- amorphous InGaZnO4, O atom (bonded to 3 Ga; 2.84 Å from the defect) at an O vacancy holding one H (charge -1; as H on metal; the missing O was bonded to 2 Ga and 1 Zn; nearest metals Ga at 1.9 Å, Zn at 2.5 Å, Ga at 2.9 Å, Ga at 3.1 Å and In at 3.6 Å): DFT (r2SCAN) (remark: such values missed their lab check; a learned potential made the glass; metals trap two of the electrons, and in HSE06 such forms are almost never as stable as charge +1; includes a lasting rearrangement of the glass) quadrupole coupling C_Q of ¹⁷O 4.62 MHz, field-gradient asymmetry η 0.77
- amorphous GaZnO_x (Ga/Zn = 1/5), O atom (bonded to 1 Ga and 2 Zn; 3.86 Å from the defect) at interstitial H (charge +1; as a hydroxyl; nearest metals Zn at 2.4 Å, Zn at 2.6 Å, Zn at 2.6 Å, Zn at 3.0 Å and Ga at 3.0 Å): LAK on r2SCAN geometries (remark: such values missed their lab check; a learned potential made the glass) quadrupole coupling C_Q of ¹⁷O 4.66 MHz
- amorphous In-Ga-Zn-O (In:Ga:Zn = 5:1:6), O atom (bonded to 3 In and 1 Zn; 2.60 Å from the defect) at interstitial H (charge -1; as H on metal; nearest metals In at 1.9 Å, In at 1.9 Å, In at 2.8 Å, Zn at 3.0 Å and Zn at 3.2 Å): HSE06 on r2SCAN geometries (remark: such values missed their lab check; a learned potential made the glass; usually not the lowest form at this charge) quadrupole coupling C_Q of ¹⁷O -1.59 MHz
- amorphous In-Ga oxide (In:Ga = 1:1), O atom (bonded to 2 In and 1 Ga; 3.86 Å from the defect) at interstitial H (charge -1; as a hydroxyl; nearest metals Ga at 2.3 Å, In at 2.5 Å, In at 2.7 Å, In at 2.7 Å and In at 2.9 Å): LAK on r2SCAN geometries (remark: such values missed their lab check; a learned potential made the glass; metals trap two of the electrons, and in HSE06 such forms are almost never as stable as charge +1) quadrupole coupling C_Q of ¹⁷O 4.78 MHz
- amorphous In-Ga-Zn-O (In:Ga:Zn = 1:1:2), O atom (neighbours Ga at 1.90 Å (which has 4 O), Ga at 1.90 Å (4 O), Ga at 2.04 Å (4 O); 2.67 Å from the defect) at an O vacancy holding one H (charge -1; as H on metal; the missing O was bonded to 2 Ga and 1 Zn; nearest metals In at 1.8 Å, Zn at 2.1 Å, Ga at 2.7 Å, In at 3.0 Å and Ga at 3.1 Å): LAK on r2SCAN geometries (remark: such values missed their lab check; a learned potential made the glass; it may ionize in a larger cell; metals trap two of the electrons, and in HSE06 such forms are almost never as stable as charge +1) quadrupole coupling C_Q of ¹⁷O 5.12 MHz, field-gradient asymmetry η 0.37
- amorphous InZnO_x (In/Zn = 1/1), O atom (bonded to 3 In; to 3 In and 1 Zn without the defect; 3.07 Å from the defect) at an O vacancy holding two H (charge +2; as one H on metal and a hydroxyl; the missing O was bonded to 2 In and 1 Zn; nearest metals Zn at 1.9 Å, In at 2.0 Å, In at 2.3 Å, In at 3.2 Å and In at 3.4 Å): LAK on r2SCAN geometries (remark: such values missed their lab check; a learned potential made the glass) quadrupole coupling C_Q of ¹⁷O 4.88 MHz
- amorphous In-Ga-Zn oxide (In:Ga:Zn = 2:1:1), O atom (bonded to 2 In and 2 Zn; 3.83 Å from the defect) at interstitial H (charge -1; as H on metal; nearest metals Zn at 1.6 Å, In at 2.0 Å, In at 2.4 Å, Zn at 2.8 Å and Ga at 3.7 Å): LAK on r2SCAN geometries (remark: such values missed their lab check; a learned potential made the glass; usually not the lowest form at this charge; includes a lasting rearrangement of the glass) quadrupole coupling C_Q of ¹⁷O -2.39 MHz
- amorphous In-Ga-Zn-O (In:Ga:Zn = 1:3:6), O atom (bonded to 4 Zn; 2.73 Å from the defect) at interstitial H (charge -1; as H on metal; nearest metals Zn at 1.6 Å, Zn at 1.7 Å, Zn at 2.7 Å, Zn at 3.0 Å and Zn at 3.0 Å): LAK on r2SCAN geometries (remark: such values missed their lab check; a learned potential made the glass; usually not the lowest form at this charge) quadrupole coupling C_Q of ¹⁷O 2.15 MHz
- amorphous In-Ga-Zn-O (In:Ga:Zn = 4:2:3), O atom (bonded to 1 In, 1 Ga and 1 Zn at 1.83 to 2.10 Å) (the higher in coupling of 2 such), pristine, quenched model 6: r2SCAN with semicore states (remark: such values missed their lab check; a learned potential made the glass) quadrupole coupling C_Q of ¹⁷O 5.25 MHz
- amorphous In-Ga-Zn oxide (In:Ga:Zn = 10:1:1), O atom (bonded to 4 In at 2.14 to 2.32 Å), defect-free, quenched sample 2: DFT (r2SCAN) (remark: such values missed their lab check; a learned potential made the glass) quadrupole coupling C_Q of ¹⁷O 2.40 MHz, field-gradient asymmetry η 0.59
- amorphous In-Ga-Zn-O (In:Ga:Zn = 1:2:1), O atom (bonded to 2 Ga and 2 Zn; to 2 Ga and 1 Zn without the defect; 2.35 Å from the defect) at an O vacancy holding one H (charge -1; as H on metal; the missing O was bonded to 3 Ga; nearest metals Ga at 1.4 Å, Zn at 2.0 Å, Ga at 2.3 Å, Zn at 3.0 Å and Ga at 3.2 Å): LAK on r2SCAN geometries (remark: such values missed their lab check; a learned potential made the glass; metals trap two of the electrons, and in HSE06 such forms are almost never as stable as charge +1) quadrupole coupling C_Q of ¹⁷O -3.70 MHz
- amorphous InZnO_x (In/Zn = 1/3), O atom (bonded to 4 Zn at 2.01 to 2.10 Å), pristine, quenched model 4: r2SCAN with semicore states (remark: such values missed their lab check; a learned potential made the glass; the sign means little, as η is near 1) quadrupole coupling C_Q of ¹⁷O 2.26 MHz
- amorphous In-Ga oxide (In:Ga = 3:1), O atom (bonded to 4 In at 2.16 to 2.30 Å), defect-free, quenched sample 3: DFT (r2SCAN) (remark: such values missed their lab check; a learned potential made the glass) quadrupole coupling C_Q of ¹⁷O 1.53 MHz, field-gradient asymmetry η 0.67
- amorphous In-Ga-Zn oxide (In:Ga:Zn = 3:2:1), O atom (bonded to 3 In and 1 Zn; 2.77 Å from the defect) at an O vacancy (charge +2; the missing O was bonded to 3 In and 1 Ga; nearest metals In at 2.1 Å, In at 2.5 Å, In at 2.5 Å, Ga at 2.8 Å and Ga at 3.7 Å): DFT (r2SCAN) (remark: such values missed their lab check; a learned potential made the glass) quadrupole coupling C_Q of ¹⁷O 2.70 MHz, field-gradient asymmetry η 0.29
- amorphous In-Ga-Zn-O (In:Ga:Zn = 3:1:2), O atom (bonded to 2 In and 1 Zn; 3.22 Å from the defect) at an O vacancy (charge 0; the missing O was bonded to 3 In; nearest metals In at 1.8 Å, In at 1.8 Å, In at 2.1 Å, Ga at 3.6 Å and Zn at 3.7 Å): HSE06 on r2SCAN geometries (remark: such values missed their lab check; a learned potential made the glass) quadrupole coupling C_Q of ¹⁷O 3.68 MHz
- amorphous In-Ga-Zn oxide (In:Ga:Zn = 3:1:1), O atom (bonded to 2 In, 1 Ga and 1 Zn at 1.91 to 2.24 Å) (the higher in coupling of 2 such), defect-free, quenched sample 1: LAK on r2SCAN geometries (remark: such values missed their lab check; a learned potential made the glass) quadrupole coupling C_Q of ¹⁷O 2.75 MHz
- amorphous In-Ga-Zn-O (In:Ga:Zn = 2:1:3), O atom (bonded to 2 In and 1 Zn at 1.92 to 2.08 Å), pristine, quenched model 2: r2SCAN with semicore states (remark: such values missed their lab check; a learned potential made the glass) quadrupole coupling C_Q of ¹⁷O 5.06 MHz
- amorphous In-Ga-Zn-O (In:Ga:Zn = 1:3:2), O atom (bonded to 1 Ga and 2 Zn; 3.20 Å from the defect) at an O vacancy (charge 0; the missing O was bonded to 3 In and 1 Ga; nearest metals Ga at 1.7 Å, In at 2.2 Å, In at 2.5 Å, In at 2.6 Å and Zn at 3.1 Å): LAK on r2SCAN geometries (remark: such values missed their lab check; a learned potential made the glass) quadrupole coupling C_Q of ¹⁷O 3.07 MHz
- amorphous InZnO_x (In/Zn = 1/5), O atom (bonded to 4 Zn; 3.59 Å from the defect) at an O vacancy holding two H (charge +2; as one H on metal and a hydroxyl; the missing O was bonded to 1 In and 3 Zn; nearest metals Zn at 1.9 Å, Zn at 2.2 Å, In at 2.3 Å, Zn at 2.8 Å and Zn at 3.1 Å): HSE06 on r2SCAN geometries (remark: such values missed their lab check; a learned potential made the glass) quadrupole coupling C_Q of ¹⁷O -2.44 MHz
- amorphous GaZnO_x (Ga/Zn = 2/1), O atom (bonded to 2 Ga and 1 Zn at 1.79 to 2.05 Å), pristine, quenched model 2: HSE06 on r2SCAN geometries (remark: such values missed their lab check; a learned potential made the glass) quadrupole coupling C_Q of ¹⁷O 5.17 MHz
- amorphous InZnO_x (In/Zn = 2/1), O atom (bonded to 4 In; 3.84 Å from the defect) at an O vacancy (charge +2; the missing O was bonded to 3 In and 1 Zn; nearest metals Zn at 1.9 Å, In at 2.3 Å, In at 2.6 Å, In at 2.7 Å and In at 3.2 Å): DFT (r2SCAN) (remark: such values missed their lab check; a learned potential made the glass) quadrupole coupling C_Q of ¹⁷O -1.69 MHz, field-gradient asymmetry η 0.44
- amorphous In-Zn oxide (In:Zn = 5:1), O atom (bonded to 2 In and 2 Zn; 3.79 Å from the defect) at an O vacancy (charge 0; the missing O was bonded to 3 In and 1 Zn; nearest metals In at 1.8 Å, Zn at 2.4 Å, In at 2.6 Å, In at 2.7 Å and In at 3.0 Å): LAK on r2SCAN geometries (remark: such values missed their lab check; a learned potential made the glass; it may ionize in a larger cell) quadrupole coupling C_Q of ¹⁷O -2.86 MHz
- amorphous In-Ga-Zn-O (In:Ga:Zn = 2:2:1), O atom (bonded to 3 In and 1 Zn at 1.93 to 2.27 Å), pristine, quenched model 3: HSE06 on r2SCAN geometries (remark: such values missed their lab check; a learned potential made the glass) quadrupole coupling C_Q of ¹⁷O 1.54 MHz
- amorphous In-Ga-Zn-O (In:Ga:Zn = 2:1:2), O atom (bonded to 2 In and 2 Zn; 2.47 Å from the defect) at an O vacancy holding two H (charge 0; as two H on metals; the missing O was bonded to 3 In and 1 Ga; nearest metals Ga at 1.9 Å, In at 2.3 Å, In at 2.6 Å, In at 2.6 Å and Ga at 3.3 Å): LAK on r2SCAN geometries (remark: such values missed their lab check; a learned potential made the glass; the sign means little, as η is near 1) quadrupole coupling C_Q of ¹⁷O 1.91 MHz